Calculated properties

Within r²SCAN, Ga interstitial near the amorphous HfO2/amorphous InGaZn4O7 interface (6.8 Å into the amorphous InGaZn4O7 from interface 1, bonded to 5 O at charge +3) (remark: one site in one model; shallow levels aren't counted; includes a wider rearrangement of the stack; the defect moves or rebonds away from this site) is found to have a most stable charge state over the full EF range of the a-InGaZn4O7 bandgap of 3 e.
Within r²SCAN, Al on Zn's site near the interface of amorphous Al2O3 on amorphous InGaZn4O7 (3.8 Å into the amorphous InGaZn4O7 from interface 2, at a site bonded to 5 O) (remark: one site in one model; shallow levels aren't counted) is found to have a most stable charge state over the full EF range of the a-InGaZn4O7 bandgap of 1 e.